Ru(0001) (clean), band of the symmetric Ru-B stretch of B bonded to three Ru (one mode per cell) at the reacting site after the step BH3 → BH2* + H*, lateral cell size 1.0 nm² by GGA-PBEsol (remark: not checked against measurements; the product may have lower forms) => IR band intensity per simulation cell (electric field along the surface normal) 0.0 km/mol
α-cristobalite SiO2(101) with 4.9 single silanols per nm², band of the Si-O stretch of OH bonded to Hf and Si (one mode per cell) at the reacting site before the step O-HfBr3* + H → O-HfBr2* + HBr (earlier: HfBr4 binds at O-H and loses Br as HBr), 1.6 nm² cell by GGA-PBEsol => average bond length for the stretching mode 1.687 angstrom
Si-terminated C49-TiSi<sub>2</sub>(021) with Br in place of one Si atom 0.3 Å below the surface, a < c < b axis convention, Br leaves the site on relaxation by r2SCAN+rVV10 on rescaled rev-vdW-DF2 geometries (remark: the same calculation in rev-vdW-DF2 missed its lab check on pure metals; the real surface would probably be partly covered by its own adatoms) => substitution energy of Br for Si (Br referenced to gas-phase HBr minus ½ H<sub>2</sub>, Si to solid Si) -1.05 eV, impurity segregation energy, E(this site) − E(same site type 5.1 Å deep) -3.99 eV
thermal ALD process for CoSi<sub>2</sub> with Co(CH<sub>2</sub>CHCH<sub>2</sub>)(CO)<sub>3</sub> as the first precursor and SiH<sub>2</sub>Cl<sub>2</sub> as the second reactant on Co- and Si-co-terminated CoSi<sub>2</sub>(110), doses: 10 Pa for 2 s then 100 Pa for 10 s, with 5 s purges by a mean-field microkinetic model on r2SCAN+rVV10//rev-vdW-DF2 (worse than guessing on published processes) (remark: this model missed its lab check; the model has no sink for the precursor's carbon, so any that stays limits growth; some by-products' volatility is assumed; saturation is unsure, as dense layers rebuild the surface; no growth of CoSi2, with solid C favoured; that may be false, as this functional puts deposition too far uphill) => net Co gain per ALD cycle at a substrate temperature of 400 °C 0.00 atoms/nm², net Si gain per ALD cycle at a substrate temperature of 400 °C 0.0054 atoms/nm²
HfO<sub>2</sub> + 6.25 at.% Sr (cation basis), orthorhombic Pbca, antipolar, with 3.12% of O sites empty to balance the dopant charge, coherent with the (001) plane of the polar phase at +2% biaxial strain, in its own most stable orientation, one SQS supercell (Hf<sub>30</sub>Sr<sub>2</sub>O<sub>62</sub>) by HSE06 on r2SCAN+rVV10 geometries (remark: not checked against measurements) => calculated bandgap energy (counting any defect levels) 5.85 eV
the reaction Rh(CH2CHCH2)(CO)2* → Rh(CO)2* + CH2CHCH2* on Al/Rh-terminated RhAl(110) precovered with 7.9 H per nm², 1.01 nm² cell by RPBE//rev-vdW-DF2 (remark: the surface itself rearranges; the layer rearranges into a higher form than its reference, and a lower one may exist) => transition-state energy relative to the adsorbed reactant 1.78 eV, apparent activation energy relative to the gas-phase reactant 1.15 eV, ΔE<sub>a</sub>,app (covered − clean), with gas-phase reference states 1.84 eV
N vacancy close to the Al<sub>0.25</sub>Ga<sub>0.75</sub>N(0001)/Al<sub>2</sub>O<sub>3</sub> interface, 1.5 Å into the Al0.25Ga0.75N from interface 1, the Ga face, (0001), of Al0.25Ga0.75N against Al2O3, at a site bonded to 1 Al + 3 Ga, Fermi level at the VBM of Al0.25Ga0.75N, against N2 molecules by r²SCAN (remark: one site in one model; the defect moves or rebonds away from this site; a lower state of another sort isn't counted; not converged with the cell's size; not checked against measurements) => E^f (q = +3) -0.99 eV
tantalum carbide TaC (Fm-3m), Rh diffusing by the vacancy mechanism, substitutional on the Ta site, paired with V_Ta by PBEsol on r2SCAN geometries (remark: the same calculation in r2SCAN missed its lab check) => extrinsic diffusion activation energy (fixed vacancy concentration) 4.53 eV
rock-salt SrO supercell with 4 of its 16 Sr atoms replaced by Mg, stress-free P1 structure, one SQS configuration by r2SCAN+rVV10 (remark: not checked against measurements) => VBM O fraction 0.92, VBM Sr fraction 0.08, strontium character of the conduction-band-edge states 0.57, oxygen character of the conduction-band-edge states 0.28, magnesium character of the conduction-band-edge states 0.15
indium zinc oxide (amorphous, 5 In per 1 Zn), O atom (bonded to 3 In and 1 Zn; 2.86 Å from the defect) at interstitial H (charge -1; as a hydroxyl; nearest metals Zn at 2.5 Å, In at 2.6 Å, In at 2.6 Å, In at 2.7 Å and In at 3.1 Å) by LAK on r2SCAN geometries (remark: such values missed their lab check; a learned potential made the glass; it may ionize in a larger cell; metals trap two of the electrons, and in HSE06 such forms are almost never as stable as charge +1; includes a lasting rearrangement of the glass) => nuclear quadrupole coupling constant C_Q of ¹⁷O 3.13 MHz
Cu(111) (clean surface), Cl atom (bonded to W, and to 2 Cu of the surface; one of 2 alike) of intact adsorbed WCl5, adsorbed at an areal density of 1.14/nm² by RPBE ΔSCF on r2SCAN+rVV10 geometries (remark: not checked against measurements; may be in another magnetic state) => Cl 2p3/2 binding energy shift relative to Cl bonded to H in gas-phase HCl (work function of the adsorbate-free surface added) -4.54 eV
vacuum-separated ZrO<sub>2</sub> (101) slab containing 6 cation planes and constructed from the tetragonal structure (space group P42/nmc), indexed on a 3.6 × 3.6 × 5.2 Å cell, with 2 H2O taken up on each face, doped with 1 La for Zr and 1 interstitial H per 45 Å² cell, dopants in the second cation layer by LDA on r2SCAN+rVV10 geometries (remark: not checked against measurements) => dissolution energy of hexagonal La<sub>2</sub>O<sub>3</sub> together with H<sub>2</sub>O (displaced host cations form monoclinic ZrO<sub>2</sub>) -0.673 eV per La